Simulation summary

SrGa2In2 [Imm2], -1.6% biaxial strain in the (010) plane by DFT (PBE) -> volume 25.7 Å³ per atom
Hf1 O8 Zr3 [P-4m2, no. 115], (001) biaxial strain, ε = -2.4% by SevenNet-0 (machine-learned potential) -> volume 11.2 Å³ per atom
Zn2Cd2SeTe3 [R3m] by r2SCAN+D4 -> volume 29.9 Å³ per atom
Hg3 S5 Se1 Zn3 [P3m1, no. 156] by DFT (PBEsol) -> volume 22.7 Å³ per atom
ScAl2BN4 [Pm] by PET-MAD-S 1.6 (machine-learned potential) -> volume 10.0 Å³ per atom
HgBa2CuO4 [P4/mmm], -3% biaxial strain in the (001) plane by MACE-MPA-0 (machine-learned potential) -> volume 18.3 Å³ per atom
Ge1 Si1 [I-4m2, no. 119] by SevenNet-l3i5 (machine-learned potential) -> volume 17.3 Å³ per atom
Ag2CuAl [P3m1], at 2.5 GPa by DFT (r2SCAN) -> volume 15.1 Å³ per atom